Na<sub>2</sub>PaTaN<sub>4</sub> [P2/m]
functional: HSE06 hybrid DFT
calculated VBM–CBM gap: 1.85 eV

SrCu<sub>3</sub>Se<sub>3</sub> [R-3]
functional: HSE06 hybrid DFT
calculated VBM–CBM gap: 0.00 eV

LiSb<sub>4</sub>F<sub>13</sub> [I-4]
functional: r2SCAN meta-GGA
calculated VBM–CBM gap: 5.25 eV

TiMoMn<sub>4</sub> [F-43m]
functional: r2SCAN meta-GGA
calculated VBM–CBM gap: 0.00 eV

Li2Mn(CO3)(SO4) [P21/m]
functional: r2SCAN+U
calculated VBM–CBM gap: 4.64 eV

Hf<sub>2</sub>RhAg<sub>3</sub> [P4mm]
functional: r2SCAN meta-GGA
calculated VBM–CBM gap: 0.00 eV

Sr<sub>2</sub>CeZrO<sub>6</sub> [P2<sub>1</sub>/c]
functional: HSE06 hybrid DFT
calculated VBM–CBM gap: 4.34 eV

Ba<sub>2</sub>MnTiO<sub>6</sub> [R-3m]
functional: HSE06 hybrid DFT
calculated VBM–CBM gap: 3.00 eV

TmPt<sub>2</sub>Si<sub>2</sub> [I4/mmm]
functional: r2SCAN meta-GGA
remark: 4f levels left out
calculated VBM–CBM gap: 0.00 eV

HfSe<sub>4</sub>Br<sub>2</sub>Cl<sub>4</sub> [P-1]
functional: HSE06 hybrid DFT
calculated VBM–CBM gap: 1.94 eV

Tl4HgU3O12 [Im-3m]
functional: HSE06 hybrid DFT
calculated VBM–CBM gap: 2.77 eV

YCoGa<sub>3</sub>Ge [I4mm]
functional: r2SCAN meta-GGA
calculated VBM–CBM gap: 0.00 eV